Computed values

At the rev-vdW-DF2//r²SCAN+rVV10 level, the reaction P2(g) → P2* (adsorption of a growth species) on clean InSb(110) (1.80 nm² cell) (remark: not checked against measurements) shows an adsorption energy E_ads (negative if bound) of -0.97 eV.
According to RPBE on rescaled rev-vdW-DF2 geometries, F adsorbed on Si-terminated PtSi(011) (a, b, c labelled so that b < a < c, 1.3 F atoms per square nanometre, lowest-energy site) (remark: the same calculation in rev-vdW-DF2 missed its lab check on pure metals) has an adsorption energy of F from gaseous HF with release of ½ H2(g), negative for exothermic adsorption of -1.65 eV.
According to rev-vdW-DF2//r²SCAN+rVV10, the reaction As4(g) → As4* (adsorption of a growth species) on clean (110)-oriented AlAs surface (lateral cell size 1.36 nm²) (remark: not checked against measurements) has an adsorption energy (negative if bound) of -0.81 eV.
According to RPBE on rescaled rev-vdW-DF2 geometries, atomic S on the Ru(10-10) surface (1.4 S atoms/nm², most stable site) (remark: the same calculation in rev-vdW-DF2 missed its lab check on pure metals) has an E_ads(S) vs. H2S(g) − H2(g) (exothermic if < 0) of -2.25 eV.
At the rev-vdW-DF2 level, atomic S on the N-terminated ε-TaN(10-11) surface (most favorable site, 1.2 S atoms nm⁻²) (remark: this method missed its lab check on pure metals) shows an E_ads(S) vs. H2S(g) − H2(g) (exothermic if < 0) of -3.08 eV.
At the r²SCAN+rVV10 on rescaled rev-vdW-DF2 geometries level, P adsorbed on Si-terminated Mo3Si(110) (most favorable site, 1.5 P atoms nm⁻²) (remark: the same calculation in rev-vdW-DF2 missed its lab check on pure metals) shows a ΔE_P = E(P*) + (3/2) E(H2, gas) − E(*) − E(PH3, gas) of -1.23 eV.
According to rev-vdW-DF2 on r²SCAN+rVV10 geometries, one Kr atom on free-standing monolayer h-BN with a 13-atom hole (the three rings about one B) whose 9 rim atoms each carry one H (remark: r2SCAN+rVV10 missed its lab check on the few such cases measured) has a physisorption energy E_phys (negative if exothermic) of -0.143 eV.
According to RPBE-D3(0) on r²SCAN+rVV10 geometries, one H2S molecule on free-standing 1L h-BN with a double-ring V10 pore, its 8 pore-edge atoms each carrying one H (relaxed defect asymmetric between its two sides, one designated the upper) (remark: r2SCAN+rVV10 missed its lab check on the few such cases measured) has an E_ads in the upper-side physisorption well (negative = bound) of -0.300 eV.